First-principles data

trigonal MgCdSSe in P3m1 by r2SCAN-L -> theoretical largest gap near EF 1.562 eV, theoretical HOMO-LUMO energy gap ΔEHL 1.562 eV
rhombohedral Co2MoSi3 in R3m by GW (G0W0@r2SCAN) -> theoretical largest gap near EF 0.560 eV, theoretical HOMO-LUMO energy gap ΔEHL 0.560 eV
rhombohedral MgZrO3 in R-3, Li substituting for Mg, 1/8 substitution by PBEsol -> theoretical largest gap near EF 4.529 eV, theoretical HOMO-LUMO energy gap ΔEHL 0.000 eV
monoclinic SnGeO3 in P21/c, Al substituting for Ge, 1/8 substitution by rVV10 (remark: doubtful: the moment doesn't fit the electron count, so bands are partly filled on this k-mesh) -> theoretical largest gap near EF 1.599 eV, theoretical HOMO-LUMO energy gap ΔEHL 0.000 eV
monoclinic MgBi2O4 in C2/m by DD-r2SCANH -> theoretical largest gap near EF 4.026 eV, theoretical HOMO-LUMO energy gap ΔEHL 4.026 eV
akimotoite (MgSiO3), Br substituting for O, 4.17% Br-doped by DD-PBE0 -> theoretical largest gap near EF 4.352 eV, theoretical HOMO-LUMO energy gap ΔEHL 3.275 eV, total spin magnetic moment of the cell 1 μ_B, highest spin moment of any atom 0.338 μ_B [experiment: undoped MgSiO3 (enstatite, Pbca): band gap = 8.8 eV (300 K, normal-incidence specular reflectance)]
Cd4AsSe2I in I-42m, neutral Cd vacancy, 32-atom cell by r2SCAN -> theoretical largest gap near EF 0.859 eV, theoretical HOMO-LUMO energy gap ΔEHL 0.000 eV
tetragonal Na2CdGeSe4 in I-4, Sb substituting for Ge, 1/4 substitution by HSE06 -> theoretical largest gap near EF 1.220 eV, theoretical HOMO-LUMO energy gap ΔEHL 0.507 eV, total spin magnetic moment of the cell 1 μ_B, highest spin moment of any atom 0.151 μ_B
GaAsS3Se in P1, neutral He interstitial, 36-atom cell by HSE06 -> theoretical largest gap near EF 2.511 eV, theoretical HOMO-LUMO energy gap ΔEHL 2.511 eV
orthorhombic MgScAg2F7 in Imm2, Br substituting for F (site 1 of 6), 1/28 substitution by HSE06 -> theoretical largest gap near EF 3.559 eV, theoretical HOMO-LUMO energy gap ΔEHL 3.559 eV
HfSnO4 in Pmmm, Bi substituting for Hf (site 2 of 2), 1 in 4 by r2SCANh (remark: doubtful: the run may have ended in a false, metastable or unconverged electronic or spin state) -> theoretical largest gap near EF 1.401 eV, total spin magnetic moment of the cell 0.000 μ_B, highest spin moment of any atom 0.000 μ_B
K2FeGeTe4 in I-42m, Ag substituting for Fe, 1 in 4 by HISS (remark: doubtful) -> theoretical largest gap near EF 1.102 eV, theoretical HOMO-LUMO energy gap ΔEHL 1.102 eV
tetragonal LaYCu2O2Te2 in P4mm, As substituting for Te (site 1 of 2), 1/8 substitution by HSE06 -> theoretical largest gap near EF 1.776 eV, theoretical HOMO-LUMO energy gap ΔEHL 0.000 eV
trigonal Ge2Bi2Te5, P substituting for Te (next to 3 Bi and 3 Ge), 1/20 substitution by r2SCAN+rVV10 -> theoretical largest gap near EF 0.772 eV, theoretical HOMO-LUMO energy gap ΔEHL 0.000 eV
trigonal Al3P2As in P3m1, Ge substituting for As, 1/4 substitution by HSE06 (remark: doubtful) -> theoretical largest gap near EF 1.195 eV
rhombohedral KNbO3 in R3m by WC -> theoretical largest gap near EF 2.176 eV, theoretical HOMO-LUMO energy gap ΔEHL 2.176 eV